At the HSE06 level, Sr₂AuGa (space group R3m, No. 160) (remark: doubtful: it includes the strain energy of another functional's geometry) shows a heat of formation of -0.53 eV per atom.